Calculations on SnCdS2 [P4/mmm, tetragonal] (uniaxial ε_[100] = +3%, ε⊥ = 0) with PET-OMAD-S (machine-learned potential) yield a lowest zone-center optical phonon frequency (negative if imaginary) of 44.35 cm-1.

Calculations on ordered KIn0.5Ga0.5Se2 [I-42m, tetragonal] with DFT (PBEsol) yield a D_calc of 4.520 g/cm^3, an average distance from each atom to its closest neighbor of 2.699 Å, a length of lattice vector a of 7.967 Å, a c-axis lattice parameter of 6.698 Å and a ⟨dNN⟩ (K site, 10-fold coordination) of 3.394 Å.

Calculations on ordered W0.5Mo0.5O3 [Cmm2, orthorhombic] (uniaxial strain ε = +1% along [100]) with MACE-MPA-0 (machine-learned potential) yield a V/N of 14.7 Å3/atom.

Calculations on Ti3MoN2 [Imm2, orthorhombic] with DFT-LDA yield a length of lattice vector a of 4.110 Å, a lattice parameter b of 4.115 Å, a c-axis lattice parameter of 8.471 Å, a D_calc of 6.203 g/cm^3 and an average distance from each atom to its closest neighbor of 1.998 Å.

With GFN1-xTB (tight binding), we obtain for Ti5CN4 [C2/m] a lowest zone-center optical phonon frequency (negative if imaginary) of 139.5 cm-1.

With DFT (PBEsol), we obtain for a 2D sheet of BiSbSeTe2 an IP of 5.12 eV.

With PET-OMat-S (machine-learned potential), we obtain for CsCuVN2 [P-4m2, tetragonal] a C11 of 157.0 GPa, a C12 of 65.91 GPa, a C13 of 25.50 GPa, a C33 of 107.8 GPa and a C44 of -19.35 GPa.

Calculations on Sc3NSe3 [P-62m, hexagonal] (uniaxial strain ε = -1.5% along [11-20]) with CHGNet 0.3.0 (machine-learned potential) yield a V/N of 20.1 Å3/atom.